According to r2SCAN ΔSCF, the nearest metal to an H on metal at interstitial H (charge -1) in a-In–Ga–Zn–O with cation ratio In:Ga:Zn = 3:1:1 (remark: not checked against measurements; a learned potential made the glass; without the cell's charged background, about 0.2 eV higher per unit of positive charge; some sites aren't minima in HSE06; some sites include a lasting rearrangement of the glass; most sites probably have a lower form) has a mean shift in In 3d core-electron binding energy (ΔCEBE) across 18 sites where the atom is indium, measured from that element's average in the defect-free film of -0.16 eV, a minimum In 3d core-level binding-energy shift over 18 In sites (relative to the In mean in the defect-free film) of -0.45 eV, an In 3d core-level binding energy shift relative to the In average in the defect-free film (maximum over 18 sites where the atom is In) of 0.13 eV, a ΔE_B(In 3d) averaged over the 4 sites with a first coordination shell of 4 O and 1 H, measured from the mean In value in the film without defects of -0.08 eV and a ΔE_B(In 3d) averaged over the 14 sites with a first coordination shell of 5 O and 1 H, measured from the mean In value in the film without defects of -0.19 eV. According to HSE06 ΔSCF on r2SCAN geometries, an In atom (neighbours O at 2.04, 2.14, 2.17 and 2.51 Å; H at 1.73 Å; nearest metal Ga at 3.22 Å; 1.73 Å from the defect) at an O vacancy holding two H (charge 0; as two H on metals; the missing O was bonded to 2 In and 1 Ga; nearest metals Ga at 1.7 Å, In at 2.2 Å, In at 2.2 Å, In at 3.6 Å and Ga at 3.7 Å) in amorphous indium gallium oxide with an atomic In:Ga ratio of 1:1 (remark: not checked against measurements; a learned potential made the glass) has an In 3d core-level shift (CLS) from the mean In binding energy in the pristine film of -0.02 eV. At the LAK ΔSCF on r2SCAN geometries level, an In atom (neighbours O at 2.07, 2.15, 2.19, 2.29 and 2.42 Å; H at 1.91 Å; nearest metal In at 3.22 Å; 1.91 Å from the defect) at an O vacancy holding one H (charge -1; as H on metal; the missing O was bonded to 3 In; nearest metals In at 1.8 Å, In at 2.1 Å, In at 2.4 Å, In at 3.4 Å and In at 3.6 Å) in amorphous indium zinc oxide with an atomic In:Zn ratio of 5:1 (remark: not checked against measurements; a learned potential made the glass; it may ionize in a larger cell; metals trap two of the electrons, and in HSE06 such forms are almost never as stable as charge +1; without the cell's charged background, about 0.2 eV higher per unit of positive charge) shows an In 3d core-level shift (CLS) from the mean In binding energy in the pristine film of 0.10 eV. At the HSE06 ΔSCF on r2SCAN geometries level, an In atom (neighbours O at 2.14, 2.17, 2.24, 2.25 and 2.40 Å; H at 1.72 Å; nearest metal Ga at 3.11 Å; 1.72 Å from the defect) at interstitial H (charge -1; as H on metal; nearest metals In at 1.7 Å, Ga at 2.3 Å, Ga at 2.7 Å, Ga at 2.9 Å and Ga at 3.0 Å) in amorphous indium gallium oxide with an atomic In:Ga ratio of 1:5 (remark: not checked against measurements; a learned potential made the glass; usually not the lowest form at this charge; includes a lasting rearrangement of the glass; without the cell's charged background, about 0.2 eV higher per unit of positive charge) shows an In 3d core-level shift (CLS) from the mean In binding energy in the pristine film of -0.64 eV. According to r2SCAN ΔSCF, an In atom (with a share of the trapped electrons; neighbours O at 2.15, 2.19, 2.23, 2.25 and 2.51 Å; nearest metal Ga at 2.87 Å; 5.15 Å from the defect) at interstitial H (charge -1; as a hydroxyl; nearest metals In at 2.4 Å, In at 2.6 Å, In at 2.8 Å, In at 2.8 Å and In at 3.5 Å) in amorphous indium gallium oxide with an atomic In:Ga ratio of 3:1 (remark: not checked against measurements; a learned potential made the glass; it may ionize in a larger cell; metals trap two of the electrons, and in HSE06 such forms are almost never as stable as charge +1; includes a lasting rearrangement of the glass; without the cell's charged background, about 0.2 eV higher per unit of positive charge) has an In 3d core-level shift (CLS) from the mean In binding energy in the pristine film of -0.62 eV. At the LAK ΔSCF on r2SCAN geometries level, an In atom (with a share of the trapped electrons; neighbours O at 2.15, 2.23, 2.25 and 2.37 Å; nearest metal In at 3.02 Å; 3.83 Å from the defect) at interstitial H (charge -1; as a hydroxyl; nearest metals In at 2.6 Å, In at 2.8 Å, In at 2.8 Å, In at 2.8 Å and In at 3.2 Å) in amorphous In-Zn oxide (In:Zn = 2:1) (remark: not checked against measurements; a learned potential made the glass; it may ionize in a larger cell; metals trap two of the electrons, and in HSE06 such forms are almost never as stable as charge +1; includes a lasting rearrangement of the glass; without the cell's charged background, about 0.2 eV higher per unit of positive charge) shows an In 3d core-level shift (CLS) from the mean In binding energy in the pristine film of -0.03 eV. At the LAK ΔSCF on r2SCAN geometries level, an In atom (neighbours O at 2.08, 2.11, 2.13 and 2.18 Å; H at 1.84 Å; nearest metal Zn at 3.27 Å; 1.84 Å from the defect) at an O vacancy holding one H (charge -1; as H on metal; the missing O was bonded to 4 In; nearest metals In at 1.9 Å, In at 2.1 Å, In at 2.4 Å, In at 2.9 Å and Ga at 3.5 Å) in amorphous In-Ga-Zn oxide (In:Ga:Zn = 3:2:1) (remark: not checked against measurements; a learned potential made the glass; it may ionize in a larger cell; metals trap two of the electrons, and in HSE06 such forms are almost never as stable as charge +1; without the cell's charged background, about 0.2 eV higher per unit of positive charge) shows an In 3d core-level shift (CLS) from the mean In binding energy in the pristine film of -0.15 eV. At the LAK ΔSCF on r2SCAN geometries level, an In atom (with a share of the trapped electrons; neighbours O at 2.16, 2.30, 2.44, 2.47 and 2.56 Å; nearest metal Zn at 2.69 Å; 1.86 Å from the defect) at an O vacancy holding one H (charge -1; as H on metal; the missing O was bonded to 1 In and 2 Zn; nearest metals Zn at 1.8 Å, In at 1.9 Å, Zn at 1.9 Å, In at 3.1 Å and Ga at 3.5 Å) in amorphous In-Ga-Zn oxide (In:Ga:Zn = 3:1:2) (remark: not checked against measurements; a learned potential made the glass; it may ionize in a larger cell; metals trap two of the electrons, and in HSE06 such forms are almost never as stable as charge +1; without the cell's charged background, about 0.2 eV higher per unit of positive charge) shows an In 3d core-level shift (CLS) from the mean In binding energy in the pristine film of -0.39 eV.